Computed values

[a calculation of effective masses (r2SCAN on HSE06's structure, without spin-orbit coupling)] chalcopyrite AgFeSe₂ [I-42d]: magnitude of the exchange splitting of the valence band edge = 0.00 eV
[hybrid DFT (HSE06)] FeCoP5S [C2/m]: computed energy gap = 0.29 eV
[DFT (LDA)] AcBi₂LiTe [P4/nmm]: formation energy from the elements = -0.91 eV per atom
[r2SCAN+rVV10] BaGe₃Te₄ [R-3m]: computed Kane parameter Ep for the transition across the lowest direct bandgap = 7.84 eV
[DFT (r2SCAN)] Co₆Ge₆MgY₄ [Im-3m]: volume = 16.6 A^3/atom
[r2SCAN+rVV10] rock-salt SSn: formation energy from the elements = -0.43 eV per atom [experiment: SSn (Pnma): formation enthalpy -100 kJ/mol (298 K)]
[r2SCAN+rVV10] Li3SeF [Pm-3m]: volume = 12.3 A^3/atom
[r2SCAN+rVV10] Tl5Se2I [I4/mcm]: electron density-of-states effective mass = 0.55 m_e, lightest principal electron mass = 0.33 m_e, electron effective mass in the heaviest direction = 0.34 m_e, energy separation to the next conduction band at the CBM = 0.11 eV, valence-band DOS effective mass = 0.50 m_e, effective hole mass mh* along the direction of smallest mass = 0.23 m_e
[r2SCAN+rVV10] ClNNa₂O₃ [P2/c]: ρ_calc = 2.28 g cm⁻³, cohesive energy Ec = 3.75 eV per atom
[hybrid DFT (HSE06)] AlF₄Tl [Cmcm]: static εr = 9.8
[hybrid DFT (HSE06)] stillwellite-type AsBO₅Sr: computed energy gap = 5.52 eV
[PBEsol, quasi-harmonic to first order] AsAuSr₂ [Fm-3m]: orientationally averaged linear TEC α at T = 300 K (GGA-PBEsol) = 17.7 ppm/°C, average linear thermal expansion coefficient from 300 to 1000 K calculated with PBEsol = 18.0 ppm/°C, GGA-PBEsol mean Grüneisen coefficient at 300 K = 1.65, isochoric thermal pressure coefficient at 300 K calculated with the PBEsol functional = 2.53 MPa/K